According to r²SCAN+rVV10 shifted to the HSE06 gap, triclinic C6H4N3Cl [P-1, No. 2] has a direct absorption onset at α = 1 μm⁻¹ of 3.72 eV, a calculated absorption threshold measured from the band-gap energy of 0.01 eV, a direct absorption onset at α = 10 μm⁻¹ of 3.77 eV, an absorption coefficient at 589 nm from direct transitions of 0.00 per μm and an ideal solar cell efficiency for a 0.5 μm thick absorber with direct absorption only of 0.5 %.
At the r²SCAN level, orthorhombic Hf2GaAl5 [Pbam, No. 55] shows a ρλ figure of merit along the worst transport axis of 10.4 ×10⁻¹⁶ Ω m².
At the r²SCAN level, tetragonal NiRhIrPd [P4mm, No. 99] (remark: metallic, and in good metals electrons carry most of the heat) shows a Pugh's ratio B/G of 1.98, a P-wave velocity VP of 5.35 km s⁻¹, a transverse elastic wave velocity vt of 2.94 km s⁻¹, a vm of 3.28 km s⁻¹, a Debye temp. of 411 K and a κ_min of 1.1 W/(m K).
According to r²SCAN, monoclinic Cs4Pb9 [P21/c, No. 14] has an electron occupation of the 5p subshell per cesium atom of 6.0, a centroid of the occupied Cs 5p PDOS (E_VBM = 0) of -10.02 eV, an electron occupation of the 6s subshell per lead atom of 1.7, a centroid of the occupied Pb 6s PDOS (E_VBM = 0) of -7.81 eV, an electron occupation of the 6p subshell per lead atom of 2.5 and a centroid of the occupied Pb 6p PDOS (E_VBM = 0) of -1.67 eV.